compound  symmetry  theory  remark  energy of mixing from MoRu2Co and MoRh2Co in the Pmm2 structure [meV/atom]
MoRuRhCo  Pmm2  DFT-r2SCAN  doubtful: it includes the strain energy of another functional's geometry  5.897